DFT results

crystal & system & functional & remark & adsorption energy of the intact molecule, negative when bound [eV] \\
\hline
amorphous Al2O3 with 7.2 OH per nm², carrying the product of O-H* + Ru(acac)2(CO)2 → O-Ru(acac)(CO)2* + Hacac & H2 adsorbed, 2.22 nm² surface unit cell & rev-vdW-DF2//r2SCAN+rVV10 & not checked against measurements; one patch of a glass that a learned potential made; the slab has a lower form & -0.65 \\
Mo(110), with half a layer of O in threefold hollows (2×1) & MoO2Cl2 adsorbed on a full inhibitor layer of butanethiol (bound by BuSH → C4H9S* + ½ H2; 5.0 per nm²), 1.82 nm² cell & rev-vdW-DF2//r2SCAN+rVV10 & not checked against measurements & -0.58 \\